First-principles data

NbRhZn2 (F-43m) was studied in r2SCAN meta-GGA, where its incompressibility equals 180 GPa.
Ir$_{2}$O$_{5}$ (No. 15) was studied in r2SCAN meta-GGA, where its incompressibility equals 191 GPa.
Fe$_{3}$TiHf$_{2}$ (No. 123) was studied in r2SCAN meta-GGA, where its incompressibility equals 152 GPa.
iron digermanide (FeGe$_{2}$) (No. 136) was studied in r2SCAN meta-GGA, where its incompressibility equals 99 GPa.
Within r2SCAN meta-GGA, Co6AlSi (P4/mmm) is found to have an incompressibility of 208 GPa.
BeHg$_{3}$Te$_{4}$ (No. 215) was studied in r²SCAN+rVV10, where its incompressibility equals 47 GPa.
CrYS$_{3}$ (No. 62) was studied in r2SCAN meta-GGA, where its incompressibility equals 91 GPa.
Within r2SCAN meta-GGA, Y$_{2}$SrS$_{3}$ (No. 164) is found to have an incompressibility of 80 GPa.